r2SCAN-D4/SMD//B3LYP-D4 predicts that H2O2/HCl-mediated oxidation of the Ge-Ge bond of GeH2(OH)-GeH3 (cluster model for Ge) in water (multi-step oxidation pathway, 3 extra explicit waters, 1 mol L⁻¹ pre-associated etchant) (remark: this method missed its lab check; the change with temperature is unreliable; ωB97M-V's barriers for Ge and SiGe are far above those from measured etch rates) has a log10 of the Eyring rate per bond in s⁻¹ (80 °C, 1 mol/L of preassociated etchant) of 1.5.
RPBE//r2SCAN+rVV10 predicts that the etch step (*Ge)2(*GeH)Ge(OH) + H2O(g) + H2O(g) → (*Ge)(*GeH)Ge(OH)2 + *GeH + H2O(g) (H2O breaking the Ge-Ge back bond, with a second H2O as the proton's relay) on Ge(100)-2×1 with each dimer capped by one OH and one H and all OH aligned along one side of the row (at the Ge that loses its 2.45 Å bond, starting from O at 1.80 Å and Ge at 2.44, 2.45, 2.52 Å, 1.28 nm² surface cell) (remark: r2SCAN+rVV10 missed its lab check on barriers) has an activation barrier (from the adsorbed state) of 2.05 eV, a transition-state energy (relative to the separated reactants) of 1.52 eV and a reverse barrier (from the adsorbed products) of 0.81 eV.
ωB97X-D3(BJ) predicts that the gas-phase protolysis CoCl2 + (CH3)3CNH2 → Co((CH3)3CNH)Cl + HCl has a Co-N distance (new bond in the first product) of 1.80 Å, a Co-N Mayer bond order (new bond in the first product) of 1.04, a Hirshfeld charge on the Co in the first product of 0.41 e, a H-Cl distance (new bond in the second product) of 1.28 Å and a H-Cl Mayer bond order (new bond in the second product) of 0.99.
RPBE gives an isolated Bi atom adsorbed at the B-type ledge of Ru(0001) (triangular microfacet geometry) (remark: the same calculation in r2SCAN+rVV10 missed its lab check on metal adatoms) an adsorption energy at the step's foot, from the free atom (negative if bound) of -4.029 eV.
optB88-vdW//rev-vdW-DF2 predicts that HCO* on Mo(110) at an EtCp precoverage of 2.3 nm⁻² (lateral cell area: 1.75 nm²) (remark: the same calculation in rev-vdW-DF2 missed its lab check on clean surfaces; the clean surface's cell may differ in width) has a change in adsorption energy from the clean surface (positive if weaker) of 0.12 eV.
ωB97M-V//ωB97X-D3(BJ) gives the gas-phase dissociation InH2(NiPr2)⁺ → InH2 + NiPr2⁺ (rearranged) (remark: not checked against measurements) a dissociation energy at 0 K of 0.29 eV.
HISS gives the O–H complex (O(C)–H(i)) in 4H-SiC (quasi-cubic (k) C site, total magnetic moment 1 μB for q = 0 and 0 μB for q = -1, metastable configuration for q = 0) (remark: this method missed its lab check) a transition level above valence band (0/-1) of 3.42 eV and a transition level below conduction band (0/-1) of 0.26 eV.
HSE06 gives an O vacancy near the interface of HfO2 on SiO2 on Si(001) (0.8 Å into the amorphous SiO2 from interface 3, the second interface of SiO2 with HfO2, at a site bonded to 2 Hf + 1 Si, Fermi level at the VBM of Si, against O2 molecules) (remark: one site in one model; not converged with the cell's size; not checked against measurements) a formation energy (charge +2) of 5.47 eV.
LAK on r2SCAN geometries gives O-doped GaSb (F-43m, 6.25% of Sb sites substituted, 1.1×10²¹ cm⁻³) (periodic array of neutral dopants, undoped r2SCAN+rVV10 lattice, site symmetry 3m, no SOC) (remark: not checked against measurements; another form is close in energy, and other methods may prefer it; its carriers are neither clearly free nor bound) a computed mean energy of the impurity band in the gap (above the valence band edge) of 0.65 eV, a computed bottom of the impurity band in the gap (above the valence band edge) of 0.00 eV, a computed top of the impurity band in the gap (above the valence band edge) of 0.87 eV, a filling of the impurity band in the gap of 50 %, a share on O of the impurity band in the gap of 5 % and a share on O's neighbors of the impurity band in the gap of 29 %.
HSE06 on r2SCAN geometries predicts that an O atom (bonded to 4 In; 2.78 Å from the defect) at an O vacancy (charge 0; the missing O was bonded to 3 In and 1 Zn; nearest metals In at 1.6 Å, In at 2.1 Å, In at 2.4 Å, Zn at 2.7 Å and In at 3.7 Å) in amorphous indium zinc oxide with an atomic In:Zn ratio of 2:1 (remark: such values missed their lab check; a learned potential made the glass; it may ionize in a larger cell) has a quadrupole coupling C_Q of ¹⁷O of 3.28 MHz.
r2SCAN predicts that an In atom (bonded to 6 O; 3.20 Å from the defect) at interstitial H (charge +1; as a hydroxyl; nearest metals In at 2.5 Å, In at 2.6 Å, Ga at 2.6 Å, Zn at 2.7 Å and In at 2.7 Å) in amorphous In-Ga-Zn oxide (In:Ga:Zn = 2:1:3) (remark: not checked against measurements; a learned potential made the glass; without the cell's charged background, about 0.2 eV higher per unit of positive charge; with the core hole its sign may differ) has an initial-state In 1s binding-energy shift (relative to its element's mean in the defect-free film) of -0.16 eV and an initial-state In 1s binding-energy shift (relative to the same atom without the defect) of 0.09 eV.
HSE06 on r2SCAN geometries predicts that an O atom (bonded to 2 In and 1 Zn; 2.96 Å from the defect) at an O vacancy with one H 3.6 Å away (charge -1; as H on metal; the missing O was bonded to 2 In and 2 Zn; the metals nearest to the vacant site are In at 1.8 Å, In at 2.1 Å, Zn at 2.3 Å, Zn at 2.4 Å and In at 3.5 Å) in amorphous In-Ga-Zn-O (In:Ga:Zn = 1:1:4) (remark: such values missed their lab check; a learned potential made the glass; it may ionize in a larger cell; metals trap two of the electrons, and in HSE06 such forms are almost never as stable as charge +1) has a quadrupole coupling C_Q of ¹⁷O of 5.64 MHz.
PBEsol on r2SCAN+rVV10 geometries gives a short-circuited capacitor of (001)-oriented monoclinic Hf0.5Zr0.5O2 (space group P21/c) with (110)-oriented iridium electrodes (8 cation planes thick, ordered alloy, clamped to the polar phase's lattice, twofold axis a along the polar phase's long axis, fcc Ir strained to fit the film, abrupt single-domain model) (remark: not checked against measurements) an energy relative to the same capacitor with a polar film of -33 meV per formula unit and a part of the energy relative to the polar capacitor that comes from the two interfaces and the field of 0.16 J/m².
PBE0-D3(BJ) on r2SCAN+rVV10 geometries gives the reaction P-O + HBr → P-Br + H-O of one molecule with one P-O bond in BPSG oxide with atomic ratios B/Si = 3/14 and P/Si = 2/14 (simulation cell Si28B6P4O75) (one selected 1.58 Å bond with a low TS and a low product, the attacked P bonded to 4 O, the leaving O bonded to 1 P and 1 Si at 137° to the bond) (remark: the same calculation in r2SCAN+rVV10 missed its lab check on reaction energies; the glass is a bond-switching model) a reaction energy (from the free gas and the empty glass, negative if favourable) of -0.11 eV.
r2SCAN on r2SCAN+rVV10 geometries gives the adsorbed product of the step O-Hf(NEtMe)3* + H2O → O-Hf(NEtMe)2(OH)* + HNEtMe (earlier: Hf(NEtMe)4 binds at O-H and loses NEtMe as HNEtMe) on hydroxylated hexagonal La2O3(0001), with 10.0 OH per nm² (coverage 0.83 per nm²) (remark: one of several forms of this termination; the surface is metastable, as it has a lower form; the product may have lower forms) a shift of the vacuum level by the adsorbate (relative to the adsorbate-free surface) of 0.62 eV.
r2SCAN gives an extra Fe atom in amorphous Si3N4 (charge 0, mean over cells' lowest sites) (remark: a learned potential made the glass; the guest binds to a flaw of the glass in some cells; charge or spin leaves the guest in some cells; an electronic state is unsure) a Bader charge of Fe of 0.80 e and a net spin moment of 3.5 μB.